formula; symmetry; case; functional; surface energy per unit area [J m-2]
Ag₂CuIn; I-4m2; (100) slab, 6.1 Å thick film; PET-OMAD-S (machine-learned potential); 1.08